Simulation summary

Experimentally, Ti2Nb (phase not stated) has a band gap of 0 eV (a metal, no gap). Within HSE, Ti2Nb (space group Cmcm, No. 63) is found to have a theoretical electronic band gap of 0.00 eV.